* α-LiH2N (I-4), -4.5% biaxial strain parallel to (110), zero out-of-plane strain: r²SCAN static permittivity 6.0
* rutile-type IrO2: r²SCAN lowest optical phonon at the zone centre (negative if imaginary) 179.6 cm⁻¹
* NbZrN2 (P4/mmm): PBEsol density of states within about 0.2 eV of the Fermi level 0.443 states/eV per atom, mean Fermi velocity 8.254 10⁵ m/s
* double perovskite NbScBa2O6: PBE theoretical band gap 2.82 eV
* HfZrGeSiO8 (I-4): PBE mean electron mass 1.59 electron masses
* TiSiAs2O (Cm): r²SCAN theoretical band gap 0.00 eV
* Mn5MgO8 (C2): PBE+U lattice constant a 8.287 Å, lattice constant b 8.210 Å, lattice constant c 6.308 Å, β of the conventional cell 131.0 °
* Co3O4 (Fd-3m): LDA (remark: doubtful: the gap is so narrow that the bands may be crossed or inverted) theoretical band gap 0.04 eV
* wurtzite GaAs: GW (G0W0@LDA) theoretical smallest direct gap 0.926 eV [experimental value: GaAs (F-43m): band gap 1.43 eV (bulk)]
* Nb2TaZr2N5 (R3m): PET-OMAD-S (machine-learned potential) volume 11.0 Å³ per atom
* InAlPSb (R3m), -2% biaxial strain in the (0001) plane: LDA volume 25.7 Å³ per atom
* Fe10Cr2Nd (Immm): PBE lattice constant a 4.661 Å, lattice constant b 8.446 Å, lattice constant c 8.523 Å